DFT results

Q: What does r²SCAN give for the (10-10) surface of Zr2Pd4ZnAl [P-3m1] (3.7 Å film)?
A: The density of states N(E) averaged over approximately E_F ± 0.2 eV is 0.638 states/eV per atom.